Calculated properties

LAK on r²SCAN geometries predicts that a Zn atom (neighbours O at 1.95, 1.97, 2.03 and 2.12 Å; H at 2.11 Å; nearest metal Zn at 2.91 Å; 2.11 Å from the defect) at interstitial H (charge 0; as H on metal; nearest metals Zn at 1.8 Å, Zn at 1.8 Å, Zn at 2.1 Å, Zn at 2.4 Å and Ga at 3.0 Å) in amorphous oxide with a metal composition of In:Ga:Zn = 1:3:6 (remark: a learned potential made the glass; the structure isn't a minimum in HSE06; this form is never the stable one in HSE06) has an integrated s spin density within the atom's PAW sphere of -0.002 electrons, an atomic p spin population (PAW sphere) of -0.001 electrons and a d-orbital spin population in the atom's PAW sphere of 0.012 electrons.

DFT-r2SCAN predicts that an In atom (neighbours O at 2.08, 2.09, 2.21, 2.23, 2.29 and 2.56 Å; nearest metal Zn at 2.84 Å; 5.76 Å from the defect) at an O vacancy (charge +1; the missing O was bonded to 1 In, 1 Ga and 1 Zn; nearest metals In at 2.3 Å, Zn at 2.6 Å, Zn at 2.8 Å, Ga at 2.9 Å and In at 3.1 Å) in reduced-density amorphous InGaZnO4 (ρ = 5.24 g cm⁻³) (remark: a learned potential made the glass; it may ionize in a larger cell; this form is never the stable one in HSE06) has an integrated s spin density within the atom's PAW sphere of 0.003 electrons, an atomic p spin population (PAW sphere) of 0.000 electrons and a d-orbital spin population in the atom's PAW sphere of 0.000 electrons.